{"compound": "4H-SiC", "space_group": "P63mc", "system": "Fe on Si's site, 4H polytype, charge 0, spin 2, on the hexagonal site of Si, about Cs symmetry, nucleus: Si with 4 C at 1.86 to 1.89 Å, 3.09 Å from the atom with the most spin, the higher in isotropic coupling's size of 2 such", "method": "r²SCAN on HSE06 geometries", "site spin magnetisation (Voronoi-cell integration) [electrons]": 0.023}
{"compound": "Si (silicon)", "system": "complex of a substitutional Ag atom and an interstitial H atom, charge -1, spin 1/2, about Cs symmetry, nucleus: Si with 4 Si at 2.35 to 2.36 Å, 3.8 Å from the atom with the most spin, mean of 2 alike, the lower in axial coupling's size of 2 such", "method": "HSE06", "remark": "not fully relaxed", "site spin magnetisation (Voronoi-cell integration) [electrons]": 0.015, "integrated s spin density inside the atomic PAW sphere [electrons]": 0.001, "atomic p spin population ρ_p (PAW sphere) [electrons]": 0.005}
{"compound": "zinc-blende SiGe", "space_group": "F-43m", "system": "P on Ge's site next to a vacancy of Si, an ordered alloy, charge -1, spin 1, about C3v symmetry, nucleus: Si with 4 Ge at 2.40 to 2.41 Å, 6.23 Å from the atom with the most spin, mean of 6 alike", "method": "DD-PBE0 on HSE06 geometries", "remark": "the ground state is unsure", "site spin magnetisation (Voronoi-cell integration) [electrons]": 0.018}
{"compound": "α-quartz silica", "system": "Au replacing Si, charge 0, spin 1/2, about C1 symmetry, nucleus: Si with 4 O at 1.60 to 1.65 Å, 4.81 Å from the atom with the most spin", "method": "r²SCAN on HSE06 geometries", "site spin magnetisation (Voronoi-cell integration) [electrons]": -0.002}